First-principles data

[HSEsol] Ti4S4Te3Se, ultrathin sheet (remark: doubtful): ionization potential (IP) = 4.80 eV
[r²SCAN+D3(BJ)] InGaSeTe in R3m, biaxially strained by -3% in the (0001) plane: strain energy per atom = 15.77 meV per atom, mean in-plane normal stress in the tension-positive convention = -2.860 GPa
[PBEsol] InB4Sb5 in R3m: volume = 20.8 Å3/atom
[PBEsol] SiGe in Cm, [010]–[001] shear strain: +3%: calculated lowest direct bandgap = 0.859 eV
[HSE06] PbZrO3 (PZO) in Amm2, at p = 3 GPa: calculated band gap = 3.66 eV
[PBEsol] K4Cl3Br in R-3m: total (electronic + ionic) dielectric constant = 5.3
[LDA] GaSb (gallium antimonide), at p = 3 GPa: volume = 26.3 Å3/atom
[r²SCAN] NbV4Si3 in I4/mcm, biaxially strained by +3.6% in the (001) plane: D(E) averaged from about 0.4 eV below to about 0.4 eV above EF = 0.717 states/eV per atom, mean in-plane normal stress in the tension-positive convention = 14.08 GPa
[PW91] NiAs-type IrSn (remark: without LO-TO splitting): ω_max(Γ) = 171 1/cm
[LDA+SOC] RuIr3Ni2Si3 in P3m1, -3% uniaxial deformation along [0001]: D(E) averaged from about 0.2 eV below to about 0.2 eV above EF = 0.683 states/eV per atom
[AM05] VCl in Fm-3m (remark: not the ground state): calculated band gap = 0.00 eV
[PET-OMat-S (machine-learned potential)] TaGa in P4/mmm: volume = 16.7 Å3/atom
[GFN1-xTB (tight binding)] WMoS2Se2 in P-6m2: elastic stiffness constant C13 = 11.99 GPa, elastic stiffness constant C33 = 78.55 GPa, elastic stiffness constant C44 = 9.44 GPa, Poisson's ratio (Voigt–Reuss–Hill average) = 0.266
[LDA] AgAlO2 (silver aluminate) in R3m, at p = 1.5 GPa: harmonic average of the effective mass of holes over crystal directions = 1.136 m₀
[LDA] KInSe2 in I-42d (remark: doubtful: it includes the strain energy of another functional's geometry): ΔHf = -0.85 eV per atom
[PBEsol] Bi2FeAlO6 in P4/mmm: D(E) averaged from about 0.2 eV below to about 0.2 eV above EF = 0.306 states/eV per atom, spin polarization ratio near the Fermi energy = -58.44 %